AgAuN4Te2 (P-1, No. 2) was studied in r2SCAN+D3(BJ) (remark: doubtful: the cell and its end members may not have kept one structure), where its energy of mixing from AuN2Te and AgN2Te in the P-1 structure equals 19.17 meV/atom.